DFT results

Calculations on KPdInCl6 in P312 with r2SCAN+rVV10 yield an n-type DOS effective mass of 11 mₑ, an effective density of states at the conduction band edge at 300 K of 9.7e+20 per cm³, a ΔE to next CB (same spin) of 0.00 eV, a hole effective mass of 27 mₑ, a hole density-of-states effective mass of 17 mₑ and a N_v at 300 K of 1.7e+21 per cm³.
Calculations on ordered Rb₁.₅Na₀.₅CoBr₄ in P3̄m1 with r2SCAN+U+rVV10 yield an n-type DOS effective mass of 8.5 mₑ, an effective density of states at the conduction band edge at 300 K of 6.3e+20 per cm³, a ΔE to next CB (same spin) of 0.05 eV, a hole effective mass of 13 mₑ, a hole density-of-states effective mass of 10 mₑ and a N_v at 300 K of 8.3e+20 per cm³.